Computed values

Crystal, Space group, Case, Method, Remark, Result
FrScSe2, #194, -, DFT (PBEsol), -, G_VRH 25.13 GPa; isotropic Young's modulus in the Voigt–Reuss–Hill (VRH) scheme 62.97 GPa; elastic stiffness c11 70.67 GPa; elastic stiffness c12 25.62 GPa; elastic stiffness c13 24.99 GPa
Hf5TiC2N4, #12, -, r2SCAN meta-GGA, -, electronic DOS in a window of about ±0.4 eV centered on the Fermi energy 0.272 states/eV per atom
(100)-oriented Pd3Ag8 surface, #12, 8.6 Å slab, DFT-LDA, -, electronic DOS in a window of about ±0.2 eV centered on the Fermi energy 0.270 states/eV per atom
Hf6Fe2CoN6, #69, -, PET-OMat-S (machine-learned potential), -, average volume per atom 11.7 Å³ per atom
Ni3PtAg5, #44, -, SevenNet-l3i5 (machine-learned potential), -, average volume per atom 15.5 Å³ per atom
YCd2SbO6, #146, "Mo at the Sb position (MoSb), 1/4 substitution", PBE0, "doubtful: the run may have ended in a false, metastable or unconverged electronic or spin state", calculated largest gap near EF 3.183 eV; calculated energy of the lowest unoccupied state relative to the highest occupied state 0.000 eV
Cd4HgSTe4, R3m, "Se substituting for S, 1 in 4", SevenNet-l3i5 (machine-learned potential), -, substitution energy -0.18 eV
TiCu2, #191, "Zr at the Ti position (ZrTi), 1/9 substitution", r2SCAN meta-GGA, -, electronic DOS in a window of about ±0.4 eV centered on the Fermi energy 0.657 states/eV per atom
(11-20)-oriented Al4AsSb3 surface, #156, 8.5 Å slab, HSE06 hybrid DFT, -, γ_surf 0.54 J/m²
RbKN6, #97, -, r2SCAN meta-GGA, -, shear sound speed (polycrystalline) 2.182 km s⁻¹; Debye temperature (elastic) 278.9 K
PdAuSb2, -, "(10-10) slab, roughly 15 angstroms thick", r2SCAN meta-GGA, -, WF 4.66 eV
Pt3SSe3Te2, #8, -, rVV10, -, electronic DOS in a window of about ±0.4 eV centered on the Fermi energy 0.301 states/eV per atom
(100)-oriented LiBaGaP2 surface, #12, 16.2 Å slab, HSE06 hybrid DFT, -, calculated lowest direct bandgap 1.167 eV
NiSiP2, #115, "neutral missing Si atom (VSi), 32-site supercell", HSE06 hybrid DFT, -, electronic DOS in a window of about ±0.4 eV centered on the Fermi energy 0.296 states/eV per atom
Si6GeSn5, #8, "Mg at the Sn position (MgSn) (site 3 of 5), 1/15 substitution", r2SCAN meta-GGA, -, a-axis lattice constant 11.70 angstrom; lattice parameter b 4.000 angstrom; c-axis lattice parameter 14.22 angstrom; avg. dopant–NN distance (4 neighbors) 2.687 angstrom; lattice volume change on a per-atom basis -0.914 %
Na3B20, #65, "neutral missing B atom (VB) (site 4 of 6), B-rich environment, 46 atoms per supercell", r2SCAN+D3(BJ)-ATM, -, defect formation energy 3.55 eV
YPt2Al3, #191, "Ni at the Al position (NiAl), 1/18 substitution", r2SCAN meta-GGA, -, electronic DOS in a window of about ±0.4 eV centered on the Fermi energy 0.406 states/eV per atom
ScRu4Sn6, I-42m, "(100) surface, 10.2 Å film", DFT (PBEsol), -, WF 4.29 eV
(100)-oriented La2NBi surface, #129, 9.5 Å slab, r2SCAN meta-GGA, -, average nearest-neighbor distance 2.530 angstrom; film thickness t from the outermost nuclear positions 7.492 angstrom; shortest nearest-neighbor distance 2.196 angstrom
(110)-oriented InGaAs2 surface, #38, 8.7 Å slab, r2SCAN meta-GGA, -, electronic DOS in a window of about ±0.2 eV centered on the Fermi energy 0.264 states/eV per atom
Ca2CuAl3, P63/mmc, -, DFT (PBEsol), -, electronic DOS in a window of about ±0.4 eV centered on the Fermi energy 0.437 states/eV per atom; G_VRH 45.04 GPa; isotropic Young's modulus in the Voigt–Reuss–Hill (VRH) scheme 109.2 GPa; elastic stiffness c11 123.9 GPa; elastic stiffness c12 34.34 GPa; elastic stiffness c13 29.89 GPa
PdNb2S6, #12, "Cl at the S position (ClS) (site 1 of 3), 8.33% Cl substitution", TM, -, electronic DOS in a window of about ±0.4 eV centered on the Fermi energy 0.213 states/eV per atom
V2Al2B, #38, -, r2SCAN meta-GGA, doubtful: the cell and its end members may not have kept one structure, V2B3–V2Al3 mixing energy (Cmcm endmembers as reference) 274.3 meV/atom
TlHfS2Cl, P21/m, -, HSE06 hybrid DFT, -, calculated lowest direct bandgap 2.263 eV